First-principles data

crystal	space group	method	result	experiment
tetragonal mercurous chloride (HgCl)	I4/mmm	DFT (r2SCAN)	unit cell dimension a 4.526 angstrom; cell length c 11.025 angstrom	a = 4.459, c = 11 Å (tetragonal)
fluorite-type SrCl2	Fm-3m	DFT (PBEsol)	unit cell dimension a 6.908 angstrom	a = 6.977 Å (fluorite type)
D022 VNi3	I4/mmm	DFT (r2SCAN)	unit cell dimension a 3.495 angstrom; cell length c 7.147 angstrom	a = 3.542, c = 7.173 Å (D022)
hexagonal copper hydride (CuH)	P6₃mc	HSEsol	unit cell dimension a 2.828 angstrom; cell length c 4.502 angstrom	a = 2.9, c = 4.62 Å (wurtzite (B4))